| crystal | space group | theory | remark | me* [mₑ] |
|---|---|---|---|---|
| Sn2Ge3Se2Te3 | R3m | r2SCAN+rVV10 | - | 0.34 |
| PbAl2Br6 | R3 | r2SCAN+D3(BJ) | - | 1.67 |
| ZnCdMgTe3 | P1 | r2SCAN | - | 0.14 |
| In4Te2SeS | R3m | r2SCAN+D3(BJ) | - | 0.11 |
| Ag3LiGe2O6 | P2_1 | PBEsol | doubtful: the gap is so narrow that the bands may be inverted | 0.41 |
| SnSr2 | Fm-3m | GLLB-SC | - | 0.49 |
| PtNa2I2Br4 | P-1 | rVV10 | doubtful | 1.36 |
| CaBaSbBr | R-3m | TPSS | - | 0.66 |
| GaSiO3 | P-31m | r2SCAN | - | 0.41 |
| Al3NPAs | Imm2 | vdW-DF3-opt2 | - | 0.15 |
| RhRbSe2 | R-3m | rev-vdW-DF2 | - | 0.27 |
| ScSbS2F2 | Pmn2_1 | r2SCAN+D3(BJ) | - | 1.22 |
| LiHfNO | Pmmn | SCAN | - | 0.59 |
| Cs2Na2HgP2 | R-3m | BLYP+D3(BJ) | - | 0.34 |
| CsCaH2F | P4/mmm | r2SCAN | - | 0.46 |
| BaCsCl3 | P4/mbm | r2SCAN | - | 0.45 |